First-principles data

additional Cl atom in a-TiN, arithmetic mean over the sampled cells, lowest-energy position by r2SCAN meta-GGA (remark: a most stable site has a host atom moved to another place, and a lower one may have been missed; a learned potential made the glass) -> distance from Cl to the nearest host atom 2.35 Å, coordination number of Cl 5.5